Calculated properties

Formula, Space group, Functional, Volume [Å3/atom]
hexagonal ordered Ge0.5Si0.5C, P-6m2, LDA, 14
orthorhombic Ca3SnF2 (calcium tin fluoride), Cmcm, r²SCAN, 23
Ta2CO, P4/mmm, r²SCAN, 11
orthorhombic In2Ga2As3Sb, Cmm2, optB88-vdW, 29